Calculated properties

According to r2SCAN+rVV10, Hg3GeO2F6 [P-3m1] has a shortest Ge–F distance of 1.80 Å and a shortest Hg–O distance of 2.05 Å.
According to r2SCAN, CuCo₈Zr₃ [R3m] has a smallest cobalt–cobalt separation d_min of 2.40 Å, a shortest Zr–Co distance of 2.70 Å and a shortest Co–Cu distance of 2.71 Å.